Simulation summary

At the optB88-vdW//rev-vdW-DF2 level, rutile-type vanadium(II) fluoride (remark: has imaginary modes; open d shells are described poorly without a U; only collinear orders in a small cell were searched) shows a total magnetization per formula unit of 0.00 μ_B and a largest local moment of 2.65 μ_B.
At the r²SCAN+rVV10//rev-vdW-DF2 level, molybdenum tribromide [P6$_3$/mcm] (remark: has imaginary modes; open d shells are described poorly without a U; only collinear orders in a small cell were searched) shows a total magnetization per formula unit of 0.00 μ_B and a largest local moment of 2.17 μ_B.
Experiment gives Ni (Fm-3m) an ordered moment of 0.6 μB (fcc, for Ni, 0 K, neutron diffraction). According to r²SCAN+rVV10//rev-vdW-DF2, Ni [Fm-3m] (remark: only collinear orders in a small cell were searched) has a total magnetization per formula unit of 0.75 μ_B and a largest local moment of 0.75 μ_B.
According to rev-vdW-DF2, niobium triiodide [P6$_3$/mcm] (remark: has imaginary modes; open d shells are described poorly without a U; only collinear orders in a small cell were searched) has a total magnetization per formula unit of 0.00 μ_B and a largest local moment of 0.98 μ_B.
According to RPBE//rev-vdW-DF2, VO3 [C2/m] (remark: has imaginary modes; open d shells are described poorly without a U; only collinear orders in a small cell were searched) has a total magnetization per formula unit of 0.50 μ_B and a largest local moment of 0.97 μ_B.
According to RPBE//rev-vdW-DF2, vanadium tetrafluoride [P2$_1$/c] (remark: has imaginary modes; open d shells are described poorly without a U; only collinear orders in a small cell were searched) has a total magnetization per formula unit of 0.00 μ_B and a largest local moment of 0.90 μ_B.
At the r²SCAN+rVV10//rev-vdW-DF2 level, palladium(II) fluoride [Pbca] (remark: open d shells are described poorly without a U; only collinear orders in a small cell were searched) shows a total magnetization per formula unit of 0.00 μ_B and a largest local moment of 1.46 μ_B.
As measured, CoO (NaCl type, Fm-3m) has an ordered moment of 3.8 μB (for Co, extrapolated to 0 K). According to r²SCAN+rVV10//rev-vdW-DF2, cobalt(II) oxide [R3m] (remark: has imaginary modes; open d shells are described poorly without a U; only collinear orders in a small cell were searched) has a total magnetization per formula unit of 0.00 μ_B and a largest local moment of 2.44 μ_B.